Calculated properties

We ran LDA on substitutional Si on the Ga site in a sheet of GaTeCl (substituted fraction x = 1/12) (remark: doubtful) and found that its electron affinity (EA) is 4.8 eV.
When Al2AsSb (R3m) is calculated with PBEsol (remark: doubtful: it includes the strain energy of another functional's geometry), the formation energy from the elements is -0.2 eV/atom.